SrNi$_{2}$ZnF$_{8}$ (space group Cmmm), sulfur atom occupying a fluorine lattice site (SF) (next to 2 Ni and 1 Zn), sublattice concentration 1/32 | r²SCAN | substitution energy E$_{sub}$: 4.00 eV
LaNi$_{2}$Ga(10$\bar{1}$0) (space group P6$_{3}$/mmc), 14.4 Å thick film | HSE | E$_{vac}$ − E$_{F}$: 3.29 eV
Ge$_{6}$SiC (space group R3m), neutral missing germanium atom (VGe) (site 1 of 6), 32 atoms per supercell, pure elements as reference | GGA-PBEsol | formation energy: 1.84 eV
Sr$_{2}$CdO$_{3}$ (space group Immm) | r²SCAN | m$_{e}$*: 0.34 m0
SrZn$_{2}$GeSi (space group I4mm), neutral missing silicon atom (VSi), 25-site supercell | r²SCAN | mean density of states in a window of roughly ±0.4 eV centred on E$_{F}$: 0.218 states/eV per atom
Hf3ZrCN2 (space group R3m), Cl substituting for N (next to 6 Hf), 1 in 8 | r²SCAN | unit-cell parameter a: 3.257 Å | lattice parameter c: 32.24 Å | average bond length at the dopant site (6 nearest neighbors): 2.498 Å | ΔV$_{atom}$/V$_{atom}$: 2.624 %
Zn$_{3}$HgS$_{4}$ (space group P6$_{3}$mc) | GGA-PBEsol | directionally averaged hole effective mass (harmonic mean): 0.342 m0 | formation energy referenced to the P63mc phases of ZnS and HgS: 10.83 meV/atom
scheelite calcium tungsten oxide(101), 4.7 Å thick film | HSE | calculated bandgap energy: 6.58 eV
ScPd2Sn (space group P63/mmc), (10-10) surface, 3.9 Å film | HSE | calculated bandgap energy: 0.00 eV; vs observed: bulk ScPd2Sn (BiF3 type, Fm-3m): band gap 0 eV (a metal, no gap)
Ca$_{2}$Ni(001) (space group Cmcm), 4.0 Å thick film | HSE | calculated bandgap energy: 0.00 eV
PtSe (space group P4$_{2}$/m) | B3PW91 | calculated maximum gap around the Fermi energy: 1.234 eV | calculated occupied-unoccupied gap: 1.234 eV
In$_{3}$Cu$_{2}$Co$_{2}$Sb$_{3}$(11$\bar{2}$0) (space group P3m1), 6.2 Å thick film | HSE | E$_{vac}$ − E$_{F}$: 4.13 eV
Nb2B3 (space group Cmcm) | GGA-PBEsol | mean density of states in a window of roughly ±0.2 eV centred on E$_{F}$: 0.276 states/eV per atom
InGa$_{4}$AlSb$_{6}$ (space group Pm), neutral indium on the gallium site (InGa) (site 1 of 4), 24-site supercell | HSE12s | calculated maximum gap around the Fermi energy: 0.775 eV | calculated occupied-unoccupied gap: 0.775 eV
Fe$_{2}$Pd$_{8}$Ag(100) (space group C2/m), 6.6 Å thick film | GGA-PBEsol | specific surface energy: 2.13 J m⁻²
Pd$_{2}$AuSe$_{3}$ (space group P$\bar{3}$m1), bismuth atom occupying a gold lattice site (BiAu), sublattice concentration 1/6 | r²SCAN | mean density of states in a window of roughly ±0.4 eV centred on E$_{F}$: 0.239 states/eV per atom
BaPt2GeBi (space group P21/m), (010) surface, 4.7 Å film | PET-OMat-S (machine-learned potential) | specific surface energy: 0.44 J m⁻²
CaMg$_{2}$Al$_{2}$N$_{4}$ (space group Cm), neutral missing aluminum atom (VAl) (site 2 of 2), 27 atoms per supercell, pure elements as reference | r²SCAN | formation energy: 8.59 eV
rhombohedral BiAlO$_{3}$, selenium atom occupying an aluminum lattice site (SeAl), sublattice concentration 1/8 | GGA-PBEsol | reflectance R at λ = 589 nm: 19.26 % | real refractive index (589 nm): 2.558 | extinction coefficient k at 589 nm: 0.120 | real refractive index (193 nm): 2.137 | extinction coefficient k at 193 nm: 1.973
MgPb6S7 (space group C2/m), (001) surface, 9.1 Å film | GGA-PBEsol | valence band maximum below the vacuum level: 4.63 eV
TaMo$_{2}$Se$_{6}$ (space group Cm) | r²SCAN+D3(BJ) | average volume per atom: 20.8 Å3/atom
CaAg2TeSe4 (space group Imma), neutral Ag vacancy (site 1 of 2), 32-atom cell | r²SCAN+D3(BJ)-ATM | mean density of states in a window of roughly ±0.4 eV centred on E$_{F}$: 0.347 states/eV per atom
HfZr2SiC4 (space group P3m1) | r²SCAN | heat of formation: -0.28 eV atom⁻¹
Ti$_{4}$RuAlN$_{2}$(11$\bar{2}$0) (space group P$\bar{6}$m2), 4.4 Å thick film | r²SCAN | E$_{vac}$ − E$_{F}$: 3.70 eV